formula & case & method & ¹¹B Fermi contact term A_iso [MHz] & A_dip(¹¹B) (A∥ = A_iso + 2A_dip) [MHz] & e²qQ/h for ¹¹B [MHz] & spin-up minus spin-down electron count in the atom's Voronoi cell [electrons] \\
\hline
zinc-blende BN & native nitrogen interstitial, charge +1, spin 1, about D2d symmetry, nucleus: B with 4 N at 1.56 to 1.59 Å, 3.85 Å from the atom with the most spin, mean of 4 alike & DD-PBE0 on HSE06 geometries & -0.29 & 0.33 & 0.36 & 0.000 \\